Calculated properties

C11H10Br2O2 (space group No. 2) by HSE06 -> calculated band gap E_g 4.93 eV
SnSbTe3 (space group P21/m) by HSE06 -> calculated band gap E_g 0.00 eV